DFT results

NbMo2CrO6 (R3); r2SCAN+rVV10 (remark: doubtful); E_f -2.1 eV/atom
ZnBe2MgS4 (P-42m); PET-OMat-S (machine-learned potential); E_f -1.0 eV/atom
NiRh2 (Immm); vdW-DF-cx; E_f 0.0 eV/atom
ZnCdSSe (P-4m2); PBEsol; E_f -0.7 eV/atom
ScTa5 (P-62m); HSE06 (remark: doubtful: it includes the strain energy of another functional's geometry); E_f 0.3 eV/atom
VNb3CN3 (P3m1); PBEsol; E_f -1.0 eV/atom
Ca2Zr3O8 (C2/m); SevenNet-0 (machine-learned potential); E_f -3.3 eV/atom
AlCu2Sr (R-3m); vdW-DF2; E_f -0.4 eV/atom
LaRhSi (P4/nmm); HSE06 (remark: doubtful: it relaxed to a cell whose proportions differ from the given one's by over 8%); E_f -1.1 eV/atom
SnPt8 (I4/mmm); r2SCAN+rVV10; E_f -0.2 eV/atom
Bi2STeBr2 (P3m1); rVV10; E_f -0.7 eV/atom
indium antimonate (I4_1/amd); r2SCAN; E_f -1.5 eV/atom
magnesium orthogermanate (Imma); SevenNet-l3i5 (machine-learned potential); E_f -2.3 eV/atom
Sc2Sn2Te5 (P-3m1); LDA; E_f -0.7 eV/atom
Sr2La2O2S3 (C2/m); vdW-DF; E_f -2.9 eV/atom
V3TaP2 (I4mm); HSE06; E_f -0.9 eV/atom